Compound; Symmetry; Case; Theory; Remark; Result; expt.
KScO2; R-3m, rhombohedral; ε_[1-100] = -3%, uniaxial; LDA; -; lowest optical phonon at the zone centre (negative if imaginary) 139.5 cm⁻¹; -
ordered K0.5Na0.5ZnF3; Fm-3m, cubic; -; PW91; doubtful; hole mass (harmonic mean over directions) 1.138 m_e; -
ordered ReS0.5Se1.5; -; freestanding sheet; LDA; doubtful; work function 4.53 eV; -
ordered Sn0.75Ge0.25O2; P2, monoclinic; -; revPBE; doubtful: it includes the strain energy of another functional's geometry; formation energy -1.40 eV/atom; -
InTe (indium monotelluride); P-6m2, hexagonal; -; PBE+D3(BJ); doubtful: the gap is so narrow that the bands may be inverted; hole mass (harmonic mean over directions) 0.073 m_e; InTe (tetragonal, I4/mcm): hole mass = 0.26 m_e
Ga3SbN4; Amm2; -; PBE; doubtful: it includes the strain energy of another functional's geometry; formation energy 0.08 eV/atom; -
LiLaTi2O6; Pmm2; -; PBE+U; doubtful; hole mass (harmonic mean over directions) 1.465 m_e; -
Sc2SnSiO7; Cm, monoclinic; -; HSEsol; -; calculated smallest direct gap 5.798 eV; -
ordered Hf0.75Ti0.25B; Cmmm, orthorhombic; -; MACE-MPA-0 (machine-learned potential); -; volume 13.7 Å³/atom; -
ordered Hg0.2Zn0.8S0.6Se0.4; Cm, monoclinic; (0001) plane strained biaxially by +1%; PBEsol; doubtful: the gap is so narrow that the bands may be inverted; mean electron effective mass 0.06 m_e; -
L12 ScAl3; Pm-3m; -; r²SCAN; -; lowest optical phonon at the zone centre (negative if imaginary) 242.3 cm⁻¹; -
CuCo3; R-3m, rhombohedral; -; PW91; -; net magnetic moment 1.21 μB/atom; -